DFT results

r²SCAN+rVV10 gives a C atom (bonded to 2 H and 2 C; one of 2 alike) of intact adsorbed BuSH on clean Mo(110) (θ = 0.89 nm⁻²) (remark: at best metastable, as a reacted form is lower) a C-H bond distance of 1.10 Å, a d_C-C of 1.52 Å and a z coordinate relative to the highest non-hydrogen atom of the slab without adsorbate of 4.1 Å.

r²SCAN+rVV10 gives a C atom (bonded to H, 2 C and Pt; one of 3 alike) of intact adsorbed Pt(MeCp)Me3 on bare α-Al2O3(0001) (coverage 0.73 per nm²) a C-H bond distance of 1.08 Å, a lower end of the C–C bond-length range of 1.40 Å, a maximum bond distance r_max(C–C) of 1.44 Å, a C-Pt bond distance of 2.34 Å and a z coordinate relative to the highest non-hydrogen atom of the slab without adsorbate of 2.8 Å.

r²SCAN+rVV10 gives a C atom (in C3H7Cl2Si; bonded to 2 H and 2 C) of reacted Si(nPr)Cl3 (split into C3H7Cl2Si (on Ru) and Cl (on Ru)) on clean Ru(0001) (θ = 0.99 nm⁻²) (remark: other products may be lower) a C-H bond distance of 1.10 Å, a lower end of the C–C bond-length range of 1.52 Å, a maximum bond distance r_max(C–C) of 1.53 Å and a z coordinate relative to the highest non-hydrogen atom of the slab without adsorbate of 3.7 Å.

r²SCAN+rVV10 predicts that a C atom (in a molecule with no bond to the surface; bonded to H and 2 O) of intact adsorbed HCOOH on a-Si3N4 with 4.3 NH2 sites and 4.3 NH sites per nm² of surface (θ = 0.86 nm⁻²) (remark: one small patch, and a learned potential made the glass; the surface is metastable, as it has a lower form) has a C-H bond distance of 1.11 Å, a min. C-O bond distance of 1.22 Å, a length of the longest carbon–oxygen bond of 1.30 Å and a z coordinate relative to the highest non-hydrogen atom of the slab without adsorbate of 0.1 Å.

r²SCAN+rVV10 predicts that a C atom (in a molecule with no bond to the surface; bonded to H, 2 C and Hf; one of 5 alike) of intact adsorbed HfCp(NMe2)3 on amorphous SiO2 with 4.1 Si-CH3 per nm² (coverage 0.69 per nm²) (remark: one small patch, and a learned potential made the glass) has a C-H bond distance of 1.08 Å, a lower end of the C–C bond-length range of 1.41 Å, a maximum bond distance r_max(C–C) of 1.42 Å, a C-Hf bond distance of 2.53 Å and a z coordinate relative to the highest non-hydrogen atom of the slab without adsorbate of 2.7 Å.

r²SCAN+rVV10 predicts that a C atom (bonded to 3 H and S) of intact adsorbed MeSH on clean W(110) (θ = 0.88 nm⁻²) (remark: at best metastable, as a reacted form is lower) has a C-H bond distance of 1.09 Å, a C-S bond distance of 1.82 Å and a z coordinate relative to the highest non-hydrogen atom of the slab without adsorbate of 3.4 Å.

r²SCAN+rVV10 predicts that a C atom (bonded to H and 2 C; one of 4 alike) of intact adsorbed CoCp2 on pristine C54 TiSi2(001) (θ = 0.64 nm⁻²) (remark: the thin slab distorts; the surface is metastable, as it has a lower form; partly dissociated, with a bond stretched by over 18%) has a C-H bond distance of 1.08 Å, a lower end of the C–C bond-length range of 1.40 Å, a maximum bond distance r_max(C–C) of 1.41 Å and a z coordinate relative to the highest non-hydrogen atom of the slab without adsorbate of 4.4 Å.

r²SCAN+rVV10 gives a C atom (in C6H16HfN2; bonded to 2 H, N and C; C-N 1.45 Å, C-C 1.52 Å) of the adsorbed product of the step O-H* + O-Hf(NEtMe)3* → (O)2Hf(NEtMe)2* + HNEtMe (earlier: Hf(NEtMe)4 binds at O-H and loses NEtMe as HNEtMe) on hydroxylated monoclinic HfO2(-111), with 2.3 terminal OH and 2.3 bridging OH per nm² (coverage 0.76 per nm²) (remark: the product may have lower forms) a C-H bond distance of 1.10 Å and a z coordinate relative to the highest non-hydrogen atom of the slab without adsorbate of 2.9 Å.